Computed values

orthorhombic Rb4AlGa3Si2Ge2 in Imm2; DFT-r2SCAN; theoretical band gap 0.30 eV
rhombohedral AgYTe2 in R3m; HSE03; theoretical band gap 1.17 eV
Ti2IrN in R-3m; WC; theoretical band gap 0.00 eV
cubic HfScZnGa in F-43m; DFT-HSE06; theoretical band gap 0.00 eV
1T-PdSe2 in P-3m1, at 20 GPa; DFT-PBEsol; theoretical band gap 0.00 eV; vs measured: PdSe2 (distorted pyrite-type orthorhombic, Pbca) at ambient pressure: band gap = 0.4 eV
tetragonal Ga4BAs5 in I-4m2, -1% uniaxial strain along [100]; revPBE0; theoretical band gap 1.83 eV
rhombohedral SrAg4Sb2 in R-3m, +1% uniaxial strain along [11-20]; DFT-r2SCAN; theoretical band gap 0.00 eV
monoclinic Al6P3SbAs2 in Cm, on the lattice of Ga6P3SbAs2; r2SCAN+D3(BJ)-ATM; theoretical band gap 1.40 eV
rhombohedral InGa3AlP5 in R3m; rev-vdW-DF2; theoretical band gap 0.84 eV
tetragonal Ba2ZnCd in P4/mmm, on the lattice of Ba2ZnIn; mBEEF; theoretical band gap 0.00 eV
tetragonal CrAu2Pd in P4/mmm; DFT (LDA); theoretical band gap 0.00 eV
trigonal TlGa3Al2Sb6 in P3m1; rev-vdW-DF2; theoretical band gap 0.00 eV
monoclinic NbW3S8 in C2/m; rVV10; theoretical band gap 0.00 eV
monoclinic Tl2Pb2S3 in C2/m; DFT-PBEsol; theoretical band gap 0.17 eV
rhombohedral RbLaIn2Br6 in R3; DFT-PBEsol; theoretical band gap 2.56 eV
rhombohedral Sr2BiCl in R-3m; DFT-HSE06; theoretical band gap 1.13 eV